{"formula": "SiGe", "sg": "Cm", "case": "As substituting for Ge (site 3 of 6), 1 in 18", "xc": "DFT-PBEsol", "cell length a [Å]": 9.551, "unit cell dimension b [Å]": 3.930, "lattice parameter c [Å]": 15.20, "average of the 4 shortest interatomic distances from the doping site [Å]": 2.468, "relative change in volume per atom [%]": 0.241}
{"formula": "B20 CoSi (001)", "sg": "P213", "case": "6.6 Å thick film", "xc": "WC", "work function Φ [eV]": 4.49, "observed": "CoSi (P213): work function = 4.87 eV (polycrystal)"}